First-principles data

With DFT-HSE06, we obtain for a Si dangling bond (Si_2O≡Si•) near the interface of the HfO2/SiO2 stack with Si(001) (model 2) (0.5 Å into the Si from interface 1, the upper (001) face of Si against SiO2, total charge 0, reaction: Si• + NH3 → Si-NH2 + H) (remark: one path at one site in one model; the bonds that change differ from those named; the released atom ends up bonded, not free; not checked against measurements) a transition-state energy, E_TS, with the bare neutral dangling bond and NH3 in the gas phase as the energy zero of 0.04 eV and a relative energy of the final state (zero: separated neutral dangling bond and NH3 gas molecule) of -1.40 eV.
With r2SCAN+rVV10, we obtain for the Si dangling bond with one Ge and two O back-bonds close to the interface between a SiO2 overlayer and Ge(001) (1.1 Å into the amorphous SiO2 from interface 2, total charge 0, reaction: Si• + NH3 → Si-NH2 + H) (remark: one path at one site in one model; the bonds that change differ from those named; the released atom ends up bonded, not free; not checked against measurements) a transition-state energy, E_TS, with the bare neutral dangling bond and NH3 in the gas phase as the energy zero of -0.18 eV.